r²SCAN shifted to the HSE06 gap predicts that Bi₂Hf₃Pt₄Sb₂ (I4̄2m, tetragonal) has a theoretical blueshift of the absorption onset from the bandgap of 0.66 eV, an optical absorption edge at 10 μm⁻¹ (direct transitions only) of 1.66 eV, a coefficient of direct absorption for 589 nm light of 34 per μm and an ideal solar cell efficiency for a 0.5 μm thick absorber with direct absorption only of 12.7 %.
r²SCAN+rVV10 shifted to the HSE06 gap gives C18H12CrN3O2 (P-1) a theoretical blueshift of the absorption onset from the bandgap of 0.04 eV, an optical absorption edge at 10 μm⁻¹ (direct transitions only) of 2.77 eV, a coefficient of direct absorption for 589 nm light of 0.00 per μm and an ideal solar cell efficiency for a 0.5 μm thick absorber with direct absorption only of 10.4 %.
r²SCAN shifted to the HSE06 gap gives AgAsS₄Sn (Imma, orthorhombic) a theoretical blueshift of the absorption onset from the bandgap of 0.76 eV, an optical absorption edge at 10 μm⁻¹ (direct transitions only) of 2.24 eV, a coefficient of direct absorption for 589 nm light of 4.6 per μm and an ideal solar cell efficiency for a 0.5 μm thick absorber with direct absorption only of 13.0 %.
r²SCAN+rVV10 shifted to the HSE06 gap predicts that I₁₀PtY₆ (P1̄, triclinic) has a theoretical blueshift of the absorption onset from the bandgap of 0.14 eV, an optical absorption edge at 10 μm⁻¹ (direct transitions only) of 1.44 eV, a coefficient of direct absorption for 589 nm light of 12 per μm and an ideal solar cell efficiency for a 0.5 μm thick absorber with direct absorption only of 28.1 %.
r²SCAN+rVV10 shifted to the HSE06 gap predicts that AgTe₂Y (P3m1, trigonal) has a theoretical blueshift of the absorption onset from the bandgap of 0.71 eV, an optical absorption edge at 10 μm⁻¹ (direct transitions only) of 2.54 eV, a coefficient of direct absorption for 589 nm light of 0.00 per μm and an ideal solar cell efficiency for a 0.5 μm thick absorber with direct absorption only of 9.1 %.
r²SCAN+rVV10 shifted to the HSE06 gap predicts that BaCaTe₂ (P6₃/mmc, hexagonal) has a theoretical blueshift of the absorption onset from the bandgap of 0.83 eV, an optical absorption edge at 10 μm⁻¹ (direct transitions only) of 3.06 eV, a coefficient of direct absorption for 589 nm light of 0.00 per μm and an ideal solar cell efficiency for a 0.5 μm thick absorber with direct absorption only of 4.1 %.
r²SCAN shifted to the HSE06 gap predicts that Ba₅F₂Ga₆ (P3̄c1, trigonal) has a theoretical blueshift of the absorption onset from the bandgap of 0.35 eV, an optical absorption edge at 10 μm⁻¹ (direct transitions only) of 1.41 eV, a coefficient of direct absorption for 589 nm light of 39 per μm and an ideal solar cell efficiency for a 0.5 μm thick absorber with direct absorption only of 21.4 %.
r²SCAN+U+rVV10 shifted to the HSE06 gap gives Tl3TiCl6 (P21/c) a theoretical blueshift of the absorption onset from the bandgap of 0.14 eV, an optical absorption edge at 10 μm⁻¹ (direct transitions only) of 4.08 eV, a coefficient of direct absorption for 589 nm light of 0.00 per μm and an ideal solar cell efficiency for a 0.5 μm thick absorber with direct absorption only of 4.4 %.
r²SCAN+U+rVV10 shifted to the HSE06 gap predicts that Cl₅CuFeK (C2/c, monoclinic) has a theoretical blueshift of the absorption onset from the bandgap of 0.06 eV, an optical absorption edge at 10 μm⁻¹ (direct transitions only) of 1.02 eV, a coefficient of direct absorption for 589 nm light of 1.6 per μm and an ideal solar cell efficiency for a 0.5 μm thick absorber with direct absorption only of 26.5 %.
r²SCAN+rVV10 shifted to the HSE06 gap predicts that FI₄Pa (I4/m, tetragonal) has a theoretical blueshift of the absorption onset from the bandgap of 0.20 eV, an optical absorption edge at 10 μm⁻¹ (direct transitions only) of 2.72 eV, a coefficient of direct absorption for 589 nm light of 0.00 per μm and an ideal solar cell efficiency for a 0.5 μm thick absorber with direct absorption only of 10.3 %.
r²SCAN+rVV10 shifted to the HSE06 gap predicts that Cs₂PbS₂ (P2₁/c, monoclinic) has a theoretical blueshift of the absorption onset from the bandgap of 0.41 eV, an optical absorption edge at 10 μm⁻¹ (direct transitions only) of 3.29 eV, a coefficient of direct absorption for 589 nm light of 0.00 per μm and an ideal solar cell efficiency for a 0.5 μm thick absorber with direct absorption only of 6.3 %.
r²SCAN+U shifted to the HSE06 gap gives SrNi2O4 (P21/m) a theoretical blueshift of the absorption onset from the bandgap of 0.33 eV, an optical absorption edge at 10 μm⁻¹ (direct transitions only) of 2.82 eV, a coefficient of direct absorption for 589 nm light of 0.00 per μm and an ideal solar cell efficiency for a 0.5 μm thick absorber with direct absorption only of 13.7 %.